Computed values

Q: What does PET-OMAD-S+D3(BJ) (machine-learned potential) give for AgBaFSe (P4/nmm) (remark: without LO-TO splitting)?
A: The top zone-centre optical mode is 268 1/cm.